Computed values

| Compound | Symmetry | System | Functional | Remark | Net spin moment of the cell [μB] | Largest spin moment on one atom [μB] |
|---|---|---|---|---|---|---|
| FeGe2NaO6 pyroxene | - | neutral oxygen vacancy defect (v_O) (2-fold site), calculated in a cell of 40 atoms | r2SCAN+rVV10 | not the ground state | 20 | 4.050 |
| HfSe3TeZr | Pm, #6 | neutral tellurium vacancy defect (v_Te) (next to 2 Hf and 1 Zr), calculated in a cell of 24 atoms | rVV10 | doubtful: the moment doesn't fit the electron count, so bands are partly filled on this k-mesh | 0.728 | 0.106 |